First-principles data

Formula & System & Functional & Remark & Lattice constant a [Å] & Lattice constant c [Å] \\
\hline
wurtzite GaN with Be on 8.33% of the cation sites and Ge on 8.33% of the cation sites & stress-free, one quasi-random Ga40Be4Ge4N48 cell & DFT-LDA & not checked against measurements & 3.122 & 5.090 \\